DFT results

According to rev-vdW-DF2, the band of the Si-Si stretch of SiH2 bonded to two Si (mixed with the Si-Si stretch of SiH3 bonded to Si; motion of the slab's own bonds; one mode per cell) at the reacting site before the step Si2H5* → SiH* + SiH4(g) (at two bonded surface atoms (Si-Si2H5 and Si-H)) on Si(110) with adsorbed H covering the rest of the surface (supercell cross-section 1.3 nm²) (remark: less sure, as it couples to atoms that were held) has a harmonic frequency of 446 cm^-1.
At the PBEsol at r²SCAN's lattice level, C in an interstitial position in monoclinic HfO₂ (space group P2₁/c) (charge +4, C1 symmetry, local vibrational mode: the 2nd highest of 4) (remark: its lab check passed, but had no case like this; the structure may be metastable in r2SCAN) shows a harmonic vibrational frequency of 1009 cm^-1.
At the HSE06 at r²SCAN's lattice level, H in an interstitial position paired with interstitial O in α-quartz SiO₂ (space group P3₂21) (charge 0, C1 symmetry, local vibrational mode: the highest of 2, mainly a stretch of O-H) shows a harmonic vibrational frequency of 3575 cm^-1.
According to rev-vdW-DF2, the band of the bend of SiH bonded to two Cl and Si (the higher in wavenumber of 2 such; one mode per cell) at the reacting site after the step SiH2Cl2(g) → SiHCl2* + H* (at the two atoms of one dimer (bare Si and bare Si)) on clean Si0.5Ge0.5(001)-2×1 (supercell cross-section 2.5 nm²) (remark: the product may have lower forms) has a harmonic frequency of 744 cm^-1.